Br-transfer step from adsorbed SiH₂Br to the Mo(321) surface, SiH₂Br* → SiH₂* + Br* | RPBE//rev-vdW-DF2 | activation energy (Ea) relative to the adsorbed reactant state 0.24 eV
H-transfer step from adsorbed RuH(PF₂)₂(PF₃)₂ to the Ru(0001) surface, RuH(PF₂)₂(PF₃)₂* → Ru(PF₂)₂(PF₃)₂* + H* | r²SCAN+rVV10//rev-vdW-DF2 (remark: the same calculation in rev-vdW-DF2 missed its lab check; a bond is so stretched that an adsorbate may be little more than its pieces) | activation energy (Ea) relative to the adsorbed reactant state 0.04 eV